DFT results

compound	space group	system	theory	remark	result
monoclinic In4Al2AsPSb4	C2	-	SG4	-	transverse elastic wave velocity in the polycrystal 2.135 km/s; θ_D from elastic constants 229.3 K
LaAg2Zn	R-3m	-	rev-vdW-DF2	-	E_f -0.2 eV/atom
rhombohedral TiO2	R3m	-	LDA	-	minimum optical phonon frequency ω_min at the Γ point (imaginary modes negative) -270.3 cm^-1
orthorhombic AlNbO4	P21212	-	evGW0@r²SCAN	-	computed E_g (direct) 4.459 eV
tetragonal Cr3CoSn2	P4mm	-	N12	-	atomic volume 14 Å³ per atom
tetragonal YZrBi	P4/nmm	-	PBEsol	-	atomic volume 26 Å³ per atom
trigonal SrRu2O6	P-31m	-3% biaxial strain in the (0001) plane	r2SCAN	-	elastic strain energy 19.20 meV atom⁻¹; avg. in-plane stress (+ = tension) -7.277 GPa
tetragonal ZrIr2Ga	I4/mmm	on the lattice of TiIr2Ga	PET-OMat-S (machine-learned potential)	without LO-TO splitting	maximum zone-center phonon frequency (no LO-TO splitting) 265 cm^-1